Simulation summary

* RbCsTeF6 [P3], ε_biax = +1% in the (0001) plane, all other strains zero: r²SCAN (remark: without LO-TO splitting) highest zone-center phonon frequency 523 cm-1
* Au2V3 [I4/mmm]: PBEsol (remark: without LO-TO splitting) highest zone-center phonon frequency 319 cm-1
* Sr5MgO6 [C2/m]: r²SCAN+D3(BJ)-ATM (remark: without LO-TO splitting) highest zone-center phonon frequency 469 cm-1
* ZnPdLaSi2 [I-4m2]: optB88-vdW (remark: without LO-TO splitting) highest zone-center phonon frequency 375 cm-1
* Ga2SiS [I-42d], +1% uniaxial strain along [100]: r²SCAN+D4 (remark: without LO-TO splitting) highest zone-center phonon frequency 415 cm-1
* In2CuAuTe4 [I-42m]: r²SCAN (remark: without LO-TO splitting) highest zone-center phonon frequency 173 cm-1
* AgCd2AlSe4 [I-42m]: N12 (remark: without LO-TO splitting) highest zone-center phonon frequency 343 cm-1
* TeP2O6F2 [P-3], +0.5% biaxial strain parallel to (0001): rVV10 (remark: without LO-TO splitting) highest zone-center phonon frequency 1000 cm-1